Computed values

[PBEsol on HSE06 geometries] wurtzite GaN (P63mc), B on Ga's site next to Mn on Ga's site, charge 0, spin 2, about C1 symmetry, nucleus: Ga with 4 N at 1.93 to 1.96 Å, 3.28 Å from the atom with the most spin: CQ(⁶⁹Ga) = 1.75 MHz, net spin within the atom's Voronoi cell = 0.014 electrons